formula & space group & method & result \\
\hline
VSi2I6 & C2/m & N12 & hole mass (harmonic mean over directions) 1.373 m_e; largest spin moment on one atom 2.557 μB \\
ZnCaAsH & R-3m & DFT (r2SCAN) & hole mass (harmonic mean over directions) 0.243 m_e \\